First-principles data

We ran HSE06 on r2SCAN geometries on InGaZnO4 (space group R3m) doped with 3.1×10²¹ cm⁻³ Hf on 25% of the In sites (crystal with Ga and Zn in separate layers, periodic array of neutral dopants, at the undoped r2SCAN lattice, no spin-orbit coupling) (remark: this method missed its lab check) and found that its calculated Δ(E_C − E_V) on doping for the host-like band edges is -0.167 eV.
When tin-doped SiGe (F-43m) with a dopant concentration of 8.7×10²⁰ atoms/cm³ (3.7% of the germanium replaced) (ordered alloy, periodic array of neutral dopants, at the undoped r2SCAN lattice, no spin-orbit coupling) is calculated with TASK on r2SCAN geometries (remark: the same calculation in HSE06 missed its lab check), the calculated Δ(E_C − E_V) on doping for the host-like band edges is -0.038 eV.
When Ge:Si (Fd-3m, [Si] = 8.1×10²⁰ cm⁻³, 1.85% of Ge sites) (periodic array of neutral dopants, at the undoped r2SCAN lattice, no spin-orbit coupling, conduction band edge taken at L) is calculated with LAK on r2SCAN geometries (remark: the same calculation in HSE06 missed its lab check), the calculated Δ(E_C − E_V) on doping for the host-like band edges is 0.017 eV.
When heavily boron-doped 4H-SiC (P6_3mc) with 1.56% silicon-site substitution (7.6×10²⁰ cm⁻³) (periodic array of neutral dopants, site beside 4 C (hexagonal), at the undoped r2SCAN lattice, site symmetry 3m, no spin-orbit coupling) is calculated with LAK on r2SCAN geometries (remark: the same calculation in HSE06 missed its lab check; another form is close in energy, and other methods may prefer it), the calculated Δ(E_C − E_V) on doping for the host-like band edges is -0.040 eV.
When Te-substituted 3C-SiC (F-43m) at a doping level of 1.8×10²¹ atoms/cm³ (3.7% of Si lattice positions) (periodic array of neutral dopants, at the undoped r2SCAN lattice, site symmetry -43m, no spin-orbit coupling) is calculated with LAK on r2SCAN geometries (remark: the same calculation in HSE06 missed its lab check; another form is close in energy, and other methods may prefer it), the calculated Δ(E_C − E_V) on doping for the host-like band edges is -0.227 eV.
We ran HSE06 on r2SCAN geometries on InP (F-43m) with a substitutional sulfur concentration of 1.2×10²¹ cm⁻³ (6.25% of the phosphorus sublattice) (periodic array of neutral dopants, at the undoped r2SCAN+rVV10 lattice, no spin-orbit coupling) (remark: this method missed its lab check) and found that its calculated Δ(E_C − E_V) on doping for the host-like band edges is -0.103 eV.
We ran r2SCAN on tellurium-doped InP (F-43m) with a dopant concentration of 6.1×10²⁰ atoms/cm³ (3.12% of the phosphorus replaced) (periodic array of neutral dopants, at the undoped r2SCAN+rVV10 lattice, no spin-orbit coupling) (remark: the same calculation in HSE06 missed its lab check) and found that its calculated Δ(E_C − E_V) on doping for the host-like band edges is 0.013 eV.
We ran TASK on r2SCAN geometries on β-Ga2O3 (C2/m) containing Si_Ga defects at 9.5×10²⁰ cm⁻³ (2.5% of all Ga sites) (periodic array of neutral dopants, site beside 4 O, at the undoped r2SCAN lattice, no spin-orbit coupling) (remark: the same calculation in HSE06 missed its lab check) and found that its calculated Δ(E_C − E_V) on doping for the host-like band edges is -0.029 eV.
When β-Ga2O3 (C2/m) with Al on 2.5% of the Ga sites (9.5×10²⁰ cm⁻³) (periodic array of neutral dopants, site beside 6 O, at the undoped r2SCAN lattice, site symmetry m, no spin-orbit coupling) is calculated with r2SCAN (remark: the same calculation in HSE06 missed its lab check; another form is close in energy, and other methods may prefer it), the calculated Δ(E_C − E_V) on doping for the host-like band edges is 0.015 eV.
We ran r2SCAN on Sn-doped Si3Ge (P-4m2, 0.694% of Si sites substituted, 2.5×10²⁰ cm⁻³) (ordered alloy, periodic array of neutral dopants, site beside 2 Si and 2 Ge, at the undoped r2SCAN lattice, site symmetry mm2, no spin-orbit coupling) (remark: the same calculation in HSE06 missed its lab check; another form is close in energy, and other methods may prefer it) and found that its calculated Δ(E_C − E_V) on doping for the host-like band edges is -0.012 eV.
When Si (Fd-3m) with Sb on 1.85% of the Si sites (9.2×10²⁰ cm⁻³) (periodic array of neutral dopants, at the undoped r2SCAN lattice, no spin-orbit coupling) is calculated with TASK on r2SCAN geometries (remark: the same calculation in HSE06 missed its lab check), the calculated Δ(E_C − E_V) on doping for the host-like band edges is -0.033 eV.
When Ce-doped SnO2 (P42/mnm, 6.25% of Sn sites substituted, 1.7×10²¹ cm⁻³) (periodic array of neutral dopants, at the undoped r2SCAN lattice, no spin-orbit coupling) is calculated with HSE06 on r2SCAN geometries (remark: this method missed its lab check), the calculated Δ(E_C − E_V) on doping for the host-like band edges is 0.378 eV.